r²SCAN run on Y3BC3 in P4/mmm finished: mean Y Bader volume = 14.4 Å3, mean B Bader volume = 5.5 Å3, mean C Bader volume = 19.4 Å3
r²SCAN run on LaIr2SnSb in P4/nmm finished: imaginary part of the interband dielectric function at 3 eV = 11, imaginary part of the interband dielectric function at 5 eV = 8.1
r²SCAN run on Ca2Pt3InGa4 in P-4m2 finished: Ca 3d partial density of states at the Fermi level per eV per Ca atom = 0.38, Pt 5d partial density of states at the Fermi level per eV per Pt atom = 0.29, In 5s partial density of states at the Fermi level per eV per In atom = 0.045, In 5p partial density of states at the Fermi level per eV per In atom = 0.27, Ga 4s partial density of states at the Fermi level per eV per Ga atom = 0.052, Ga 4p partial density of states at the Fermi level per eV per Ga atom = 0.47
r²SCAN run on Sc6RhAg in I4/mmm finished: ħω_p = 2.03 eV, root mean square (RMS) electron velocity on the Fermi surface = 2.32 ×10⁵ m/s, λ × ρ_0 = 31.3 ×10⁻¹⁶ Ω m², ω_p,min = 0.89 eV, largest principal value of ω_p = 2.41 eV, ρλ product along the best axis = 23.1 ×10⁻¹⁶ Ω m²
r2SCAN+U run on ZnCoFe4O8 in F-43m finished: shear modulus G = 73.9 GPa, Young's modulus E = 195 GPa, Poisson ratio = 0.32, crystal density = 5.23 g/cm³, incompressibility K = 184 GPa, elastic anisotropy (universal index) = 0.47 [experimental value: Co0.5Zn0.5Fe2O4 (alloy, Fd-3m): Young's modulus 164 GPa (polycrystal, sintered, measured density 5.19 g/cm3)]
r²SCAN run on red ZnP2 finished: valence-band separation E_v1 − E_v2 = 0.00 eV
r²SCAN run on Rh2AuGa in P4/mmm finished: K_0 = 198 GPa
r²SCAN run on CoAs in P63/mmc finished: imaginary part of the interband dielectric function at 3 eV = 7.7, imaginary part of the interband dielectric function at 5 eV = 16
r2SCAN+rVV10 run on Sr2LaSe3 in C2/m finished: Sr 4d partial density of states at the Fermi level per eV per Sr atom = 0.35, La 5d partial density of states at the Fermi level per eV per La atom = 1.04, La 4f partial density of states at the Fermi level per eV per La atom = 0.15, Se 4p partial density of states at the Fermi level per eV per Se atom = 0.047
r2SCAN+rVV10 run on Cs2Pm2US6 in C2/m finished: S 3p electron count per atom (filled states) = 4.8, occupied S 3p band center relative to the valence band maximum = -2.58 eV
r²SCAN run on BaPt5Si3 in Cmcm finished: Ba 5p electron count per atom (filled states) = 6.0, E_F-referenced center of mass of the occupied Ba 5p partial DOS = -13.23 eV, Pt 5d electron count per atom (filled states) = 9.0, E_F-referenced center of mass of the occupied Pt 5d partial DOS = -3.93 eV, Si 3p electron count per atom (filled states) = 2.9, E_F-referenced center of mass of the occupied Si 3p partial DOS = -4.44 eV
HSE run on Rb2KCaBr5 in Immm finished: calculated band gap = 4.85 eV
r²SCAN run on ScCrPd6 in P4/mmm finished: K_0 = 161 GPa
r2SCAN+U run on Tutton salt Cs2Ni(SO4)2·6H2O finished: opposite-spin valence band edge below the VBM = 0.10 eV, spin splitting between the conduction band edges = 0.63 eV
r2SCAN+U run on MgZnMnSiO6 in Cmce finished: electric field gradient V_zz at Mg = -1.58 ×10²¹ V/m², EFG asymmetry parameter η at the Mg site = 0.61, absolute value of eQV_zz/h at the magnesium nucleus = 7.59 MHz, Mg NQR frequency ν_NQR (highest line) = 2.14 MHz, electric field gradient V_zz at Zn = 3.53 ×10²¹ V/m², EFG asymmetry parameter η at the Zn site = 0.25
r²SCAN run on K4H3F in Pm-3m finished: valence-band separation E_v1 − E_v2 = 0.00 eV
r2SCAN+rVV10 run on Rb2Ce2TiSe6 in C2/m finished: E_form = -1.74 eV atom⁻¹
r2SCAN+U run on BiFe2ScO6 in R3 finished: electron effective mass m_n* (density of states) = 29 m0, CB effective density of states at room temperature = 3.9e+21 cm^-3, ΔE to next CB (same spin) = 0.04 eV, ΔE from CBM to opposite-spin CBM = 0.09 eV, hole effective mass = 2.5 m0, density of states effective mass of holes = 2.3 m0
r2SCAN+U+rVV10 run on InCrSnF6 in P3m1 finished: K_0 = 25 GPa
r²SCAN run on Sc2Pt3In2 in C2/m finished: C_abs/V of a small sphere in water (400–700 nm) = 16 μm²/μm³, C_abs/V of a small sphere in water (700–1350 nm) = 4.9 μm²/μm³
r2SCAN+rVV10 run on Rb3SnS3 in C2/m finished: Rb 4p electron count per atom (filled states) = 6.0, occupied Rb 4p band center relative to the valence band maximum = -10.71 eV, Sn 5s electron count per atom (filled states) = 1.2, occupied Sn 5s band center relative to the valence band maximum = -7.69 eV, Sn 5p electron count per atom (filled states) = 2.2, S 3p electron count per atom (filled states) = 5.0
r²SCAN run on NaTbP4O12 in P21/c finished: hole effective mass perpendicular to the ab plane = 3.9 m0, effective mass of holes in the b direction = 11 m0
r2SCAN+U run on K2NiMo2O8 in Cmce finished: E_form = -2.00 eV atom⁻¹
r²SCAN run on CaRuGa2 in Cmcm finished: E_form = -0.42 eV atom⁻¹